DFT results

When Si-H bond cleavage in Si(GeH3)(SiH3)(OH)-H (a cluster model of SiGe) by F⁻ in aqueous solution (associative alternative to the lowest reaction path identified, at 1 M etchant with 3 more explicit waters) is calculated with r2SCAN-D4/SMD//B3LYP-D4 (remark: this method missed its lab check), the Gibbs energy of activation at 25 °C taken as the largest increase from the reactants or any preceding minimum is 64.6 kJ mol⁻¹.
When Si-O bond breaking by HF2⁻(aq) in a cluster model of hydrogen silsesquioxane (SiH(OH)2-OSiH3) (1 M etchant, 3 more waters treated explicitly, associative channel) is calculated with PBE0-D3(BJ)/SMD//B3LYP-D4 (remark: this method missed its lab check), the Gibbs energy of activation at 25 °C taken as the largest increase from the reactants or any preceding minimum is 41.4 kJ mol⁻¹ and the log10(k_Eyring/s⁻¹) per bond at 25 °C with 1 mol/L etchant is 5.5.
When the aqueous cleavage of the Si-O bond of SiF2-O in the ring SiF2O(SiH2O)3 (a cluster model of SiO2) by HF2⁻ (1 M etchant, 3 more waters treated explicitly, associative channel) is calculated with ωB97M-V/C-PCM//B3LYP-D4 (remark: this method missed its lab check), the Gibbs energy of activation at 25 °C taken as the largest increase from the reactants or any preceding minimum is 29.5 kJ mol⁻¹ and the log10(k_Eyring/s⁻¹) per bond at 25 °C with 1 mol/L etchant is 7.6.
When the aqueous cleavage of the Si-O bond of Si(OH)2-O in the ring Si(OH)2O(SiH2O) (a cluster model of strained SiO2) by acid hydrolysis with H3O⁺ (3 further explicit waters, etchant at 1 mol/L, an alternative to the lowest path found, associative path) is calculated with ωB97M-V/SMD//B3LYP-D4 (remark: this method missed its lab check; probably too high, as the hydronium must stay beside the bond), the Gibbs energy of activation at 25 °C taken as the largest increase from the reactants or any preceding minimum is 54.3 kJ mol⁻¹.
We ran PBE0-D3(BJ)/SMD//B3LYP-D4 on H3PO4-assisted water attack on B(OH)2–OSi(OH)3 with B–O bond rupture in the aqueous phase (molecular model of borosilicate glass) (associative alternative to the lowest reaction path identified, at 1 M etchant with 3 more explicit waters) (remark: this method missed its lab check) and found that its Gibbs energy of activation at 25 °C taken as the largest increase from the reactants or any preceding minimum is 47.8 kJ mol⁻¹.
When the aqueous cleavage of the Si-Cl bond of SiH(SiH3)2-Cl (a cluster model of silicon after a halogen's etch) by F⁻ (3 further explicit waters, etchant at 1 mol/L, an alternative to the lowest path found, associative path) is calculated with DLPNO-CCSD(T)/CBS//B3LYP-D4 plus ωB97M-V/SMD solvation (remark: this method missed its lab check; rough, as a constrained structure stands in for a saddle), the Gibbs energy of activation at 25 °C taken as the largest increase from the reactants or any preceding minimum is 37.5 kJ mol⁻¹.
When acid attack by aqueous H3O⁺ on the silicon nitride model cluster Si(NH2)2F-NHSiH3 with hydrolysis of its Si–N bond (1 further explicit water, etchant at 1 mol/L, associative path) is calculated with ωB97M-V/SMD//B3LYP-D4 (remark: this method missed its lab check; probably overstates the barrier, as another protonated group would leave first; with so few waters the separated reactants lie too high, so the etchant seems too reactive; ωB97M-V's Si-N barriers are far below those from measured etch rates), the Gibbs energy of activation at 25 °C taken as the largest increase from the reactants or any preceding minimum is 74.7 kJ mol⁻¹ and the log10(k_Eyring/s⁻¹) per bond at 25 °C with 1 mol/L etchant is -0.3.
When the aqueous cleavage of the Si-N bond of Si(NH2)3-NH2 (a cluster model of silicon nitride) by water (helped by H2PO4⁻) (3 further explicit waters, etchant at 1 mol/L, associative path) is calculated with PBE0-D3(BJ)/SMD//B3LYP-D4 (remark: this method missed its lab check; ωB97M-V's Si-N barriers are far below those from measured etch rates), the ΔG‡ at 25 °C (maximum rise in G from the reactants or any prior on- or off-path minimum) is 78.7 kJ mol⁻¹ and the log10(k_Eyring/s⁻¹) per bond at 25 °C with 1 mol/L etchant is -1.0.
When the aqueous cleavage of the Al-O bond of AlF2(H2O)-OAl(OH)2(H2O) (a cluster model of Al2O3) by HCl (3 further explicit waters, etchant at 1 mol/L, its parts already together, a path on which the metal first binds the new group) is calculated with PBE0-D3(BJ)/SMD//B3LYP-D4 (remark: this method missed its lab check; the metal has fewer neighbors than in many solids, so may react far more easily than its film; the metal may hold too few waters; ωB97M-V's barriers on metals are below measured ones; forms with a further bridge, which can be much lower, were left out), the Gibbs energy of activation at 25 °C taken as the largest increase from the reactants or any preceding minimum is 50.1 kJ mol⁻¹ and the log10 of the reaction rate per bond in 1/s from the Eyring equation at 25 °C with the preassociated etchant complex at 1 M is 4.0.
We ran LC-ωPBE-D3(BJ)/SMD//B3LYP-D4 on the acidic hydrolysis of SiF3-OGe(OH)3 (model cluster for the oxide of SiGe) at its Si–O bond using H3O⁺ in aqueous medium (1 M etchant, 3 more waters treated explicitly, associative channel) (remark: this method missed its lab check; probably too high, as the hydronium must stay beside the bond) and found that its Gibbs energy of activation at 25 °C taken as the largest increase from the reactants or any preceding minimum is 64.6 kJ mol⁻¹ and its log10(k_Eyring/s⁻¹) per bond at 25 °C with 1 mol/L etchant is 1.5.
We ran r2SCAN-D4/SMD//B3LYP-D4 on the aqueous cleavage of the Si-O bond of Si(CH2SiH3)(OH)2-OSiH3 (a cluster model of a low-k film or a silane's monolayer) by HF2⁻ (associative alternative to the lowest reaction path identified, at 1 M etchant with 3 more explicit waters) (remark: this method missed its lab check) and found that its Gibbs energy of activation at 25 °C taken as the largest increase from the reactants or any preceding minimum is 77.9 kJ mol⁻¹.
We ran PBE0-D3(BJ)/SMD//B3LYP-D4 on aqueous Si–N hydrolysis of the Si(OH)3-NH2 cluster model of SiN_x with water as the attacking species (pure water, 6 explicit water molecules added, via the associative pathway) (remark: this method missed its lab check; ωB97M-V's Si-N barriers are far below those from measured etch rates) and found that its Gibbs energy of activation at 25 °C taken as the largest increase from the reactants or any preceding minimum is 39.5 kJ mol⁻¹ and its decadic logarithm of the Eyring–Polanyi rate per bond in s⁻¹ at 25 °C in neat water is 5.9.
When the nucleophilic cleavage by F⁻ of the Si–N bond in the Si(NH2)F2-NH2 cluster model of Si3N4 in aqueous media (associative alternative to the lowest reaction path identified, at 1 M etchant with 3 more explicit waters) is calculated with ωB97M-V/SMD//B3LYP-D4 (remark: this method missed its lab check; ωB97M-V's Si-N barriers are far below those from measured etch rates), the Gibbs energy of activation at 25 °C taken as the largest increase from the reactants or any preceding minimum is 53.1 kJ mol⁻¹.
When the aqueous cleavage of the Ga-As bond of Ga(OH)2(H2O)-AsH2 (a cluster model of GaAs) by water (3 further explicit waters, in pure water, hydrolysis) is calculated with PBE0-D3(BJ)/SMD//B3LYP-D4 (remark: this method missed its lab check; rough, as its top isn't a saddle; the metal has fewer neighbors than in many solids, so may react far more easily than its film; the metal may hold too few waters; ωB97M-V's barriers on metals are below measured ones), the Gibbs energy of activation at 25 °C taken as the largest increase from the reactants or any preceding minimum is 100.3 kJ mol⁻¹ and the decadic logarithm of the Eyring–Polanyi rate per bond in s⁻¹ at 25 °C in neat water is -4.8.
When the aqueous cleavage of the Si-Si bond of SiH2(OH)-SiH2BH3⁻ (a cluster model of boron-doped silicon) by water (3 additional explicit water molecules, pure water, associative pathway, not the lowest one found) is calculated with ωB97M-V/SMD//B3LYP-D4 (remark: this method missed its lab check), the Gibbs energy of activation at 25 °C taken as the largest increase from the reactants or any preceding minimum is 178.9 kJ mol⁻¹.
When the aqueous cleavage of the Si-C bond of Si(CH2SiH3)2F-CH2SiH3 (a cluster model of SiC or SiCO) by water (3 further explicit waters, in pure water, an alternative to the lowest path found, associative path) is calculated with LC-ωPBE-D3(BJ)/SMD//B3LYP-D4 (remark: this method missed its lab check), the Gibbs energy of activation at 25 °C taken as the largest increase from the reactants or any preceding minimum is 194.0 kJ mol⁻¹.
We ran r2SCAN-D4/SMD//B3LYP-D4 on the aqueous WO2(OH)-OWO2OH + HCl reaction (W–O cleavage, WO3 cluster model) (route starting with metal binding of the new group, in 1 M pre-associated etchant with 3 extra explicit solvent waters) (remark: this method missed its lab check; rough, as its top isn't a saddle; the metal has fewer neighbors than in many solids, so may react far more easily than its film; the metal may hold too few waters; ωB97M-V's barriers on metals are below measured ones; forms with a further bridge, which can be much lower, were left out) and found that its Gibbs energy of activation at 25 °C taken as the largest increase from the reactants or any preceding minimum is 39.8 kJ mol⁻¹ and its log10 of the reaction rate per bond in 1/s from the Eyring equation at 25 °C with the preassociated etchant complex at 1 M is 5.8.
We ran LC-ωPBE-D3(BJ)/SMD//B3LYP-D4 on OH⁻-mediated Si–N bond breaking in the Si(NHSiH3)(OH)2-NHSiH3 cluster model of silicon nitride in water (associative alternative to the lowest reaction path identified, at 1 M etchant with 3 more explicit waters) (remark: this method missed its lab check; ωB97M-V's Si-N barriers are far below those from measured etch rates) and found that its Gibbs energy of activation at 25 °C taken as the largest increase from the reactants or any preceding minimum is 68.9 kJ mol⁻¹.
We ran DLPNO-CCSD(T)/CBS//B3LYP-D4 plus ωB97M-V/SMD solvation on Si–Si bond rupture in aqueous medium with HF as the etching species (silicon represented by the cluster Si(SiH3)F2–SiH3) (1 M etchant, 2 more waters treated explicitly, associative channel) (remark: this method missed its lab check) and found that its Gibbs energy of activation at 25 °C taken as the largest increase from the reactants or any preceding minimum is 105.2 kJ mol⁻¹ and its log10(k_Eyring/s⁻¹) per bond at 25 °C with 1 mol/L etchant is -5.6.
We ran ωB97M-V/SMD//B3LYP-D4 on the aqueous cleavage of the Si-O bond of Si(OSiH3)(OH)2-OSiH3 (a cluster model of SiO2) by HF (4 further explicit waters, etchant at 1 mol/L, associative path) (remark: this method missed its lab check) and found that its Gibbs energy of activation at 25 °C taken as the largest increase from the reactants or any preceding minimum is 59.5 kJ mol⁻¹, its log10(k_Eyring/s⁻¹) per bond at 25 °C with 1 mol/L etchant is 2.4 and its per-bond log_10(k_TST/L mol⁻¹ s⁻¹) at 25 °C in the dilute limit is 2.4.
We ran r2SCAN-D4/SMD//B3LYP-D4 on the aqueous cleavage of the Ge-Si bond of GeH-Si at a corner of a ten-atom cage cut from silicon and capped with H, as on a (111) face, with Si elsewhere (a cluster model of SiGe) by water (3 further explicit waters, in pure water, an alternative to the lowest path found, direct path with no adduct) (remark: this method missed its lab check; ωB97M-V's barriers for Ge and SiGe are far above those from measured etch rates) and found that its Gibbs energy of activation at 25 °C taken as the largest increase from the reactants or any preceding minimum is 195.2 kJ mol⁻¹.
We ran PBE0-D3(BJ)/SMD//B3LYP-D4 on Ge-Si bond oxidation in an aqueous medium with H2O2 as the oxidizing agent (SiGe represented by a Ge(GeH3)(SiH3)(OH)-SiH3 cluster) (multistep oxidation in 1 M etchant with 3 extra explicit solvent waters) (remark: this method missed its lab check; ωB97M-V's barriers for Ge and SiGe are far above those from measured etch rates) and found that its Gibbs energy of activation at 25 °C taken as the largest increase from the reactants or any preceding minimum is 78.9 kJ mol⁻¹ and its log10(k_Eyring/s⁻¹) per bond at 25 °C with 1 mol/L etchant is -1.0.
When the aqueous cleavage of the Si-Si bond of SiH2(OH)-SiH2BH3⁻ (a cluster model of boron-doped silicon) by HF2⁻ (3 further explicit waters, etchant at 1 mol/L, associative path) is calculated with DLPNO-CCSD(T)/CBS//B3LYP-D4 plus ωB97M-V/SMD solvation (remark: this method missed its lab check; continuum solvation is poor at so high a charge), the Gibbs energy of activation at 25 °C taken as the largest increase from the reactants or any preceding minimum is 143.0 kJ mol⁻¹ and the log10(k_Eyring/s⁻¹) per bond at 25 °C with 1 mol/L etchant is -12.3.
We ran LC-ωPBE-D3(BJ)/SMD//B3LYP-D4 on silicon–chlorine bond scission in SiCl2(OH)-Cl on reaction with OH⁻ under aqueous conditions (extra explicit waters: 3, etchant: 1 M, mechanism: direct (no adduct), path: alternative to the lowest found) (remark: this method missed its lab check) and found that its Gibbs energy of activation at 25 °C taken as the largest increase from the reactants or any preceding minimum is 73.5 kJ mol⁻¹.
When aqueous-phase Zr–O bond scission by HF + H3O⁺ in the ZrO2 model cluster Zr(OH)2F-OZr(OH)3 (3 additional H2O treated explicitly, pre-associated etchant at 1 mol dm⁻³, initial addition of the new group to the metal as an alternative to the lowest route found) is calculated with PBE0-D3(BJ)/SMD//B3LYP-D4 (remark: this method missed its lab check; the metal has fewer neighbors than in many solids, so may react far more easily than its film; the metal may hold too few waters; ωB97M-V's barriers on metals are below measured ones; forms with a further bridge, which can be much lower, were left out), the Gibbs energy of activation at 25 °C taken as the largest increase from the reactants or any preceding minimum is 55.6 kJ mol⁻¹.
We ran PBE0-D3(BJ)/SMD//B3LYP-D4 on the aqueous cleavage of the Si-N bond of Si(NHSiH3)2(NH2)-NHSiH3 (a cluster model of silicon nitride) by water (helped by H3PO4) (3 further explicit waters, etchant at 1 mol/L, an alternative to the lowest path found, associative path) (remark: this method missed its lab check; ωB97M-V's Si-N barriers are far below those from measured etch rates) and found that its Gibbs energy of activation at 25 °C taken as the largest increase from the reactants or any preceding minimum is 35.0 kJ mol⁻¹.
We ran ωB97M-V/SMD//B3LYP-D4 on OH⁻ attack on a SiH2(OH)-SnH3 cluster representing SiGeSn with Si–Sn bond rupture in aqueous medium (1 M etchant, 3 more waters treated explicitly, associative channel) (remark: this method missed its lab check) and found that its Gibbs energy of activation at 25 °C taken as the largest increase from the reactants or any preceding minimum is 52.9 kJ mol⁻¹, its log10(k_Eyring/s⁻¹) per bond at 25 °C with 1 mol/L etchant is 3.5 and its per-bond log_10(k_TST/L mol⁻¹ s⁻¹) at 25 °C in the dilute limit is 6.3.
We ran ωB97M-V/C-PCM//B3LYP-D4 on aqueous Zr–N bond scission via acid hydrolysis with H3O⁺ in a ZrF3-NHZr(OH)3 cluster representing the oxidized surface of zirconium nitride (3 extra explicit H2O, [etchant] = 1 M, hydrolysis pathway) (remark: this method missed its lab check; the metal has fewer neighbors than in many solids, so may react far more easily than its film; the metal may hold too few waters; ωB97M-V's barriers on metals are below measured ones; forms with a further bridge, which can be much lower, were left out) and found that its Gibbs energy of activation at 25 °C taken as the largest increase from the reactants or any preceding minimum is 55.7 kJ mol⁻¹ and its log10(k_Eyring/s⁻¹) per bond at 25 °C with 1 mol/L etchant is 3.0.
When the cleavage of the Ge-O bond in the Ge model cluster Ge(GeH3)3-OH by aqueous H3PO4 (extra explicit waters: 3, etchant: 1 M, mechanism: direct (no adduct), path: alternative to the lowest found) is calculated with LC-ωPBE-D3(BJ)/SMD//B3LYP-D4 (remark: this method missed its lab check; rough, as a constrained structure stands in for a saddle), the Gibbs energy of activation at 25 °C taken as the largest increase from the reactants or any preceding minimum is 59.3 kJ mol⁻¹.
When H2F3⁻-mediated Si–N bond breaking in the Si(NH2)3-NHSiH3 cluster model of silicon nitride in water (associative alternative to the lowest reaction path identified, at 1 M etchant with 3 more explicit waters) is calculated with PBE0-D3(BJ)/SMD//B3LYP-D4 (remark: this method missed its lab check; ωB97M-V's Si-N barriers are far below those from measured etch rates), the Gibbs energy of activation at 25 °C taken as the largest increase from the reactants or any preceding minimum is 52.2 kJ mol⁻¹.
We ran LC-ωPBE-D3(BJ)/SMD//B3LYP-D4 on H3O⁺-promoted acid hydrolysis of the Si–N bond at the Si(OH)2-NH unit of the silicon nitride model ring Si(OH)2NH(SiH2NH)3 in water (associative alternative to the lowest reaction path identified, at 1 M etchant with 3 more explicit waters) (remark: this method missed its lab check; ωB97M-V's Si-N barriers are far below those from measured etch rates) and found that its Gibbs energy of activation at 25 °C taken as the largest increase from the reactants or any preceding minimum is 52.6 kJ mol⁻¹.
When the aqueous Si(OSiH3)2(OH)-OSiH3 + H3PO4 reaction (Si–O cleavage, SiO2 cluster model) (associative alternative to the lowest reaction path identified, at 1 M etchant with 3 more explicit waters) is calculated with r2SCAN-D4/SMD//B3LYP-D4 (remark: this method missed its lab check), the Gibbs energy of activation at 25 °C taken as the largest increase from the reactants or any preceding minimum is 74.5 kJ mol⁻¹.